Calculated properties

When a Ta-on-C substitution (TaC) in 4H-SiC (4H polytype, C k site, charge state +1, Ta relaxed off-site, free-carrier scattering neglected, defect concentration 1×10²⁰ cm⁻³) is calculated with HSE06 (partly with r²SCAN force constants) + T-matrix and Boltzmann transport (remark: the same calculation in r2SCAN missed its lab check on dopants that give free carriers; the defect's scattering is probably a little low; from a small supercell, whose images affect the defect strongly), the mean phonon-defect scattering rate from the force-constant change alone (2 THz) is 0.46 ns⁻¹, the mean phonon-defect scattering rate from the force-constant change alone (3 THz) is 2.6 ns⁻¹, the mean phonon-defect scattering rate from the force-constant change alone (4 THz) is 9.7 ns⁻¹, the mean phonon-defect scattering rate from the force-constant change alone (6 THz) is 170 ns⁻¹, the mean phonon-defect scattering rate from the force-constant change alone (8 THz) is 210 ns⁻¹ and the mean phonon-defect scattering rate from the force-constant change alone (12 THz) is 160 ns⁻¹. We ran HSE06 (partly with r²SCAN force constants) + T-matrix and Boltzmann transport on a vanadium-on-Ga substitution in ZnInGaO4 (R3m, rhombohedral) (ordered host, 1×10²⁰ defects per cm³ in charge state +2, excluding free-carrier scattering) (remark: the same calculation in r2SCAN missed its lab check on dopants that give free carriers; the defect's scattering is probably a little low; the real, disordered material conducts heat much less well) and found that its mean phonon-defect scattering rate from the force-constant change alone (0.5 THz) is 0.013 ns⁻¹, its mean phonon-defect scattering rate from the force-constant change alone (1 THz) is 0.18 ns⁻¹, its mean phonon-defect scattering rate from the force-constant change alone (1.5 THz) is 0.80 ns⁻¹, its mean phonon-defect scattering rate from the force-constant change alone (2 THz) is 2.8 ns⁻¹, its mean phonon-defect scattering rate from the force-constant change alone (3 THz) is 35 ns⁻¹ and its mean phonon-defect scattering rate from the force-constant change alone (4 THz) is 48 ns⁻¹. We ran r²SCAN + T-matrix and Boltzmann transport on Mg at a substitutional site (MgC) in cubic diamond (C) (defect charge +1, spin moment 3 μB, concentration 1·10²⁰ cm⁻³, neglecting scattering by free electrons and holes) (remark: this method missed its lab check on dopants that give free carriers; leaves out scattering by the defect's spin or reorientation) and found that its mean phonon-defect scattering rate from the force-constant change alone (4 THz) is 1.2 ns⁻¹, its mean phonon-defect scattering rate from the force-constant change alone (6 THz) is 14 ns⁻¹, its mean phonon-defect scattering rate from the force-constant change alone (8 THz) is 630 ns⁻¹, its mean phonon-defect scattering rate from the force-constant change alone (12 THz) is 65 ns⁻¹, its mean phonon-defect scattering rate from the force-constant change alone (16 THz) is 130 ns⁻¹ and its mean phonon-defect scattering rate from the force-constant change alone (24 THz) is 110 ns⁻¹. We ran r²SCAN + T-matrix and Boltzmann transport on a Cl interstitial defect (Cl_i) in 2H-AlN (charge state +1, free-carrier scattering neglected, defect concentration 1 × 10²⁰ cm⁻³) (remark: this method missed its lab check on dopants that give free carriers; the defect's scattering is probably a little low) and found that its mean phonon-defect scattering rate from the force-constant change alone (2 THz) is 0.82 ns⁻¹, its mean phonon-defect scattering rate from the force-constant change alone (3 THz) is 5.7 ns⁻¹, its mean phonon-defect scattering rate from the force-constant change alone (4 THz) is 26 ns⁻¹, its mean phonon-defect scattering rate from the force-constant change alone (6 THz) is 100 ns⁻¹, its mean phonon-defect scattering rate from the force-constant change alone (8 THz) is 130 ns⁻¹ and its mean phonon-defect scattering rate from the force-constant change alone (12 THz) is 160 ns⁻¹. When a F interstitial defect (F_i) in c-In2O3 (charge state -1, free-carrier scattering neglected, defect concentration 1 × 10²⁰ cm⁻³) is calculated with r²SCAN + T-matrix and Boltzmann transport (remark: this method missed its lab check on dopants that give free carriers; the defect's scattering is probably a little low), the mean phonon-defect scattering rate from the force-constant change alone (0.5 THz) is 0.030 ns⁻¹, the mean phonon-defect scattering rate from the force-constant change alone (1 THz) is 0.39 ns⁻¹, the mean phonon-defect scattering rate from the force-constant change alone (1.5 THz) is 1.6 ns⁻¹, the mean phonon-defect scattering rate from the force-constant change alone (2 THz) is 4.6 ns⁻¹, the mean phonon-defect scattering rate from the force-constant change alone (3 THz) is 21 ns⁻¹ and the mean phonon-defect scattering rate from the force-constant change alone (4 THz) is 26 ns⁻¹. We ran r²SCAN + T-matrix and Boltzmann transport on a Sb-on-Si substitution (SbSi) in zinc-blende GeSi (ordered host, 1×10²⁰ defects per cm³ in charge state +1, excluding free-carrier scattering) (remark: this method missed its lab check on dopants that give free carriers; the real, disordered material conducts heat much less well) and found that its mean phonon-defect scattering rate from the force-constant change alone (0.5 THz) is 0.00081 ns⁻¹, its mean phonon-defect scattering rate from the force-constant change alone (1 THz) is 0.016 ns⁻¹, its mean phonon-defect scattering rate from the force-constant change alone (1.5 THz) is 0.12 ns⁻¹, its mean phonon-defect scattering rate from the force-constant change alone (2 THz) is 0.81 ns⁻¹, its mean phonon-defect scattering rate from the force-constant change alone (3 THz) is 24 ns⁻¹ and its mean phonon-defect scattering rate from the force-constant change alone (4 THz) is 13 ns⁻¹. We ran r²SCAN + T-matrix and Boltzmann transport on a F-on-As substitution (FAs) in zinc-blende GaAs (charge state +2, off-center F, free-carrier scattering neglected, defect concentration 1×10²⁰ cm⁻³) (remark: this method missed its lab check on dopants that give free carriers; the defect's scattering is probably a little low) and found that its mean phonon-defect scattering rate from the force-constant change alone (0.5 THz) is 0.19 ns⁻¹, its mean phonon-defect scattering rate from the force-constant change alone (1 THz) is 4.6 ns⁻¹, its mean phonon-defect scattering rate from the force-constant change alone (1.5 THz) is 63 ns⁻¹, its mean phonon-defect scattering rate from the force-constant change alone (2 THz) is 93 ns⁻¹, its mean phonon-defect scattering rate from the force-constant change alone (3 THz) is 75 ns⁻¹ and its mean phonon-defect scattering rate from the force-constant change alone (4 THz) is 97 ns⁻¹. We ran PBEsol (partly with r²SCAN force constants) + T-matrix and Boltzmann transport on a Mo-on-In substitution (MoIn) in zinc-blende InP (defect charge +1, spin moment 2 μB, concentration 1·10²⁰ cm⁻³, neglecting scattering by free electrons and holes) (remark: the same calculation in r2SCAN missed its lab check on dopants that give free carriers; the defect's scattering is probably a little low; leaves out scattering by the defect's spin or reorientation) and found that its mean phonon-defect scattering rate from the force-constant change alone (0.5 THz) is 0.018 ns⁻¹, its mean phonon-defect scattering rate from the force-constant change alone (1 THz) is 0.85 ns⁻¹, its mean phonon-defect scattering rate from the force-constant change alone (1.5 THz) is 15 ns⁻¹, its mean phonon-defect scattering rate from the force-constant change alone (2 THz) is 47 ns⁻¹ and its mean phonon-defect scattering rate from the force-constant change alone (3 THz) is 4.2 ns⁻¹. When O on Si's site in diamond cubic Si (Fd-3m) (charge -1, 1 unpaired electron, O relaxed off the site, like an interstitial beside a vacancy, no free-carrier scattering, 1e20 defects/cm³) is calculated with r²SCAN + T-matrix and Boltzmann transport (remark: this method missed its lab check on dopants that give free carriers; leaves out scattering by the defect's spin or reorientation), the mean phonon-defect scattering rate from the force-constant change alone (1 THz) is 0.39 ns⁻¹, the mean phonon-defect scattering rate from the force-constant change alone (1.5 THz) is 2.6 ns⁻¹, the mean phonon-defect scattering rate from the force-constant change alone (2 THz) is 14 ns⁻¹, the mean phonon-defect scattering rate from the force-constant change alone (3 THz) is 220 ns⁻¹, the mean phonon-defect scattering rate from the force-constant change alone (4 THz) is 160 ns⁻¹ and the mean phonon-defect scattering rate from the force-constant change alone (6 THz) is 160 ns⁻¹. When a Co-on-Ga substitution (CoGa) in β-Ga2O3 (Ga(oct) site, charge state 0, [defect] = 1 × 10²⁰ cm⁻³) is calculated with r²SCAN + T-matrix and Boltzmann transport (remark: this method missed its lab check), the mean phonon-defect scattering rate from the force-constant change alone (1.5 THz) is 0.29 ns⁻¹, the mean phonon-defect scattering rate from the force-constant change alone (2 THz) is 1.0 ns⁻¹, the mean phonon-defect scattering rate from the force-constant change alone (3 THz) is 4.1 ns⁻¹, the mean phonon-defect scattering rate from the force-constant change alone (4 THz) is 20 ns⁻¹ and the mean phonon-defect scattering rate from the force-constant change alone (6 THz) is 43 ns⁻¹. When Al on B's site in cubic BAs (F-43m) (neutral, 1e20 defects/cm³) is calculated with HSE06 (partly with r²SCAN force constants) + T-matrix and Boltzmann transport (remark: the same calculation in r2SCAN missed its lab check), the mean phonon-defect scattering rate from the force-constant change alone (1.5 THz) is 0.15 ns⁻¹, the mean phonon-defect scattering rate from the force-constant change alone (2 THz) is 0.53 ns⁻¹, the mean phonon-defect scattering rate from the force-constant change alone (3 THz) is 4.0 ns⁻¹, the mean phonon-defect scattering rate from the force-constant change alone (4 THz) is 47 ns⁻¹, the mean phonon-defect scattering rate from the force-constant change alone (6 THz) is 62 ns⁻¹ and the mean phonon-defect scattering rate from the force-constant change alone (8 THz) is 28 ns⁻¹. We ran r²SCAN + T-matrix and Boltzmann transport on As on B's site in BN (F-43m) (charge +1, 1 unpaired electron, no free-carrier scattering, 1e20 defects/cm³) (remark: this method missed its lab check on dopants that give free carriers; the defect's scattering is probably a little low; leaves out scattering by the defect's spin or reorientation) and found that its mean phonon-defect scattering rate from the force-constant change alone (3 THz) is 0.16 ns⁻¹, its mean phonon-defect scattering rate from the force-constant change alone (4 THz) is 0.54 ns⁻¹, its mean phonon-defect scattering rate from the force-constant change alone (6 THz) is 3.3 ns⁻¹, its mean phonon-defect scattering rate from the force-constant change alone (8 THz) is 14 ns⁻¹, its mean phonon-defect scattering rate from the force-constant change alone (12 THz) is 110 ns⁻¹ and its mean phonon-defect scattering rate from the force-constant change alone (16 THz) is 110 ns⁻¹. When C on B's site in zinc-blende BP (F-43m) (charge +1, no free-carrier scattering, 1e20 defects/cm³) is calculated with r²SCAN + T-matrix and Boltzmann transport (remark: this method missed its lab check on dopants that give free carriers), the mean phonon-defect scattering rate from the force-constant change alone (1.5 THz) is 0.00098 ns⁻¹, the mean phonon-defect scattering rate from the force-constant change alone (2 THz) is 0.0033 ns⁻¹, the mean phonon-defect scattering rate from the force-constant change alone (3 THz) is 0.020 ns⁻¹, the mean phonon-defect scattering rate from the force-constant change alone (4 THz) is 0.075 ns⁻¹, the mean phonon-defect scattering rate from the force-constant change alone (6 THz) is 0.64 ns⁻¹ and the mean phonon-defect scattering rate from the force-constant change alone (8 THz) is 4.1 ns⁻¹. When a Na-on-Ga substitution (NaGa) in wurtzite GaN (P6_3mc, hexagonal) (charge state -2, free-carrier scattering neglected, defect concentration 1 × 10²⁰ cm⁻³) is calculated with PBEsol (partly with r²SCAN force constants) + T-matrix and Boltzmann transport (remark: the same calculation in r2SCAN missed its lab check on dopants that give free carriers; the defect's scattering is probably a little low), the mean phonon-defect scattering rate from the force-constant change alone (1 THz) is 0.13 ns⁻¹, the mean phonon-defect scattering rate from the force-constant change alone (1.5 THz) is 0.71 ns⁻¹, the mean phonon-defect scattering rate from the force-constant change alone (2 THz) is 2.7 ns⁻¹, the mean phonon-defect scattering rate from the force-constant change alone (3 THz) is 73 ns⁻¹, the mean phonon-defect scattering rate from the force-constant change alone (4 THz) is 73 ns⁻¹ and the mean phonon-defect scattering rate from the force-constant change alone (6 THz) is 58 ns⁻¹. When an As-on-N substitution (AsN) in β-Si3N4 (N(6h) site, q = +2, off-site As resembling an interstitial-vacancy pair, phonon-electron scattering neglected, defect concentration 1×10²⁰ cm⁻³) is calculated with PBEsol (partly with r²SCAN force constants) + T-matrix and Boltzmann transport (remark: the same calculation in r2SCAN missed its lab check on dopants that give free carriers; the defect's scattering is probably a little low; this method makes the pure crystal's conductivity far too high), the mean phonon-defect scattering rate from the force-constant change alone (2 THz) is 12 ns⁻¹, the mean phonon-defect scattering rate from the force-constant change alone (3 THz) is 230 ns⁻¹, the mean phonon-defect scattering rate from the force-constant change alone (4 THz) is 150 ns⁻¹, the mean phonon-defect scattering rate from the force-constant change alone (6 THz) is 180 ns⁻¹, the mean phonon-defect scattering rate from the force-constant change alone (8 THz) is 180 ns⁻¹ and the mean phonon-defect scattering rate from the force-constant change alone (12 THz) is 190 ns⁻¹. We ran HSE06 (partly with r²SCAN force constants) + T-matrix and Boltzmann transport on a H interstitial defect (H_i) in zinc-blende GaP (F-43m, cubic) (charge state +1, free-carrier scattering neglected, defect concentration 1 × 10²⁰ cm⁻³) (remark: the same calculation in r2SCAN missed its lab check on dopants that give free carriers; the defect's scattering is probably a little low; rough, as an atom is too loosely held to be harmonic) and found that its mean phonon-defect scattering rate from the force-constant change alone (0.5 THz) is 0.056 ns⁻¹, its mean phonon-defect scattering rate from the force-constant change alone (1 THz) is 1.3 ns⁻¹, its mean phonon-defect scattering rate from the force-constant change alone (1.5 THz) is 16 ns⁻¹, its mean phonon-defect scattering rate from the force-constant change alone (2 THz) is 150 ns⁻¹ and its mean phonon-defect scattering rate from the force-constant change alone (3 THz) is 48 ns⁻¹. We ran PBEsol (partly with r²SCAN force constants) + T-matrix and Boltzmann transport on a Li interstitial defect (Li_i) in wurtzite ZnO (charge state +1, free-carrier scattering neglected, defect concentration 1 × 10²⁰ cm⁻³) (remark: the same calculation in r2SCAN missed its lab check on dopants that give free carriers; the defect's scattering is probably a little low) and found that its mean phonon-defect scattering rate from the force-constant change alone (1.5 THz) is 1.3 ns⁻¹, its mean phonon-defect scattering rate from the force-constant change alone (2 THz) is 5.6 ns⁻¹, its mean phonon-defect scattering rate from the force-constant change alone (3 THz) is 49 ns⁻¹ and its mean phonon-defect scattering rate from the force-constant change alone (4 THz) is 60 ns⁻¹. When Mo at a substitutional site (MoGe) in diamond-cubic Ge (Fd-3m, cubic) (neutral defect with 2 unpaired electrons, concentration 1 × 10²⁰ cm⁻³) is calculated with HSE06 (partly with r²SCAN force constants) + T-matrix and Boltzmann transport (remark: the same calculation in r2SCAN missed its lab check; leaves out scattering by the defect's spin or reorientation; from a small supercell, whose images affect the defect strongly), the mean phonon-defect scattering rate from the force-constant change alone (0.5 THz) is 0.045 ns⁻¹, the mean phonon-defect scattering rate from the force-constant change alone (1 THz) is 0.84 ns⁻¹, the mean phonon-defect scattering rate from the force-constant change alone (1.5 THz) is 6.6 ns⁻¹, the mean phonon-defect scattering rate from the force-constant change alone (2 THz) is 100 ns⁻¹, the mean phonon-defect scattering rate from the force-constant change alone (3 THz) is 63 ns⁻¹ and the mean phonon-defect scattering rate from the force-constant change alone (4 THz) is 13 ns⁻¹. When a Ge-on-Al substitution (GeAl) in sapphire (Al2O3) (charge state -3, off-center Ge, free-carrier scattering neglected, defect concentration 1×10²⁰ cm⁻³) is calculated with PBEsol (partly with r²SCAN force constants) + T-matrix and Boltzmann transport (remark: the same calculation in r2SCAN missed its lab check on dopants that give free carriers; the defect's scattering is probably a little low), the mean phonon-defect scattering rate from the force-constant change alone (2 THz) is 5.9 ns⁻¹, the mean phonon-defect scattering rate from the force-constant change alone (3 THz) is 140 ns⁻¹, the mean phonon-defect scattering rate from the force-constant change alone (4 THz) is 170 ns⁻¹, the mean phonon-defect scattering rate from the force-constant change alone (6 THz) is 330 ns⁻¹, the mean phonon-defect scattering rate from the force-constant change alone (8 THz) is 260 ns⁻¹ and the mean phonon-defect scattering rate from the force-constant change alone (12 THz) is 300 ns⁻¹. We ran HSE06 (partly with r²SCAN force constants) + T-matrix and Boltzmann transport on a Sn-on-Ge substitution (SnGe) in rutile GeO2 (P4_2/mnm, tetragonal) (with 1 × 10²⁰ cm⁻³ of charge-neutral defects) (remark: the same calculation in r2SCAN missed its lab check) and found that its mean phonon-defect scattering rate from the force-constant change alone (1.5 THz) is 0.084 ns⁻¹, its mean phonon-defect scattering rate from the force-constant change alone (2 THz) is 0.23 ns⁻¹, its mean phonon-defect scattering rate from the force-constant change alone (3 THz) is 1.1 ns⁻¹, its mean phonon-defect scattering rate from the force-constant change alone (4 THz) is 9.6 ns⁻¹, its mean phonon-defect scattering rate from the force-constant change alone (6 THz) is 27 ns⁻¹ and its mean phonon-defect scattering rate from the force-constant change alone (8 THz) is 32 ns⁻¹. When P on Al's site in zinc-blende AlAs (F-43m) (charge +2, no free-carrier scattering, 1e20 defects/cm³) is calculated with r²SCAN + T-matrix and Boltzmann transport (remark: this method missed its lab check on dopants that give free carriers; the defect's scattering is probably a little low), the mean phonon-defect scattering rate from the force-constant change alone (0.5 THz) is 0.0031 ns⁻¹, the mean phonon-defect scattering rate from the force-constant change alone (1 THz) is 0.078 ns⁻¹, the mean phonon-defect scattering rate from the force-constant change alone (1.5 THz) is 0.54 ns⁻¹, the mean phonon-defect scattering rate from the force-constant change alone (2 THz) is 3.8 ns⁻¹, the mean phonon-defect scattering rate from the force-constant change alone (3 THz) is 44 ns⁻¹ and the mean phonon-defect scattering rate from the force-constant change alone (4 THz) is 27 ns⁻¹.